DFT results

- Ag3RuCa2O6 [C2/m], Hg atom occupying an Ag lattice site (HgAg) (3-fold site), 1/9 substitution: GAM (remark: not the ground state) net spin magnetization integrated over the cell 8 Bohr magnetons, largest single-site spin moment (m_max) 1.992 Bohr magnetons
- Hf4VN4 [I4/m], (100) surface, 3.4 Å film: PBEsol magnetic moment 0.3 μB/atom
- Ru4VGe3 [I4/mmm]: PBEsol E_f -0.3 eV per atom
- Pt4NbHf3Ge4 [Pm]: MACE-MPA-0 (machine-learned potential) volume per atom 17 A^3/atom
- SnPbCa2O6 [P2_1/c], (010) surface, 11.6 Å slab: r2SCAN E_vac − E_CBM 5.1 eV
- Sr3YPt8 [Cm], neutral Pt vacancy (site 4 of 4), 36-atom cell, from the pure elements: HSE06 (remark: doubtful: it includes the strain energy of another functional's geometry) formation enthalpy 2.2 eV
- chrome carbide [R-3c], (0001) surface, 9.1 Å slab: LDA work function Φ 5.9 eV
- fluorite protactinium dioxide, Nb atom occupying a Pa lattice site (NbPa), 1/8 substitution: r2SCAN energy of substitution 4.4 eV
- VSe2 [P-6m2], sheet, 1 layer: SCAN+rVV10 E_vac − E_CBM 5.2 eV
- Al7Cu5Zr [C2], neutral Al on the Cu site (AlCu) (next to 6 Al and 4 Cu), 26 atoms/cell: PBEsol density of electronic states g(E) within roughly 0.4 eV on either side of the Fermi level 0.280 states/eV per atom
- AlB2-type yttrium disilicide, (10-11) surface, 7.8 Å slab: HSE06 (remark: doubtful) density of electronic states g(E) within roughly 0.2 eV on either side of the Fermi level 0.271 states/eV per atom
- Al5TaTi4 [P2/m], (110) surface, 5.2 Å slab: r2SCAN+SOC work function Φ 3.8 eV
- Al2CuNi3Hf2 [P3m1], (11-20) surface, 10.2 Å slab: HSE12s work function Φ 4.4 eV
- NbHfAlO6 [P4_2nm]: PBEsol volume per atom 11 A^3/atom
- Tl2TeCl4IBr [I4]: LDA (remark: doubtful: it includes the strain energy of another functional's geometry) E_mix (ref. Tl2TeCl4I2 and Tl2TeCl4Br2, both I4/m) 3.565 meV per atom
- NbTaN [P-3m1], Zr atom occupying a Nb lattice site (ZrNb), 1/8 substitution: LDA density of electronic states g(E) within roughly 0.4 eV on either side of the Fermi level 0.431 states/eV per atom